DFT results

* a shorted capacitor of wurtzite GaN (0001) between Hf-ended HfN(111) electrodes, 8 cation planes thick, rock-salt HfN strained to fit the film, single domain: PBEsol on r2SCAN+rVV10 geometries (remark: not checked against measurements; an interface reacted; a band edge is near the Fermi level in r2SCAN+rVV10, so carriers may spill into the film) out-of-plane electric field in the film (negative if it opposes the polarization) -6.2 MV/cm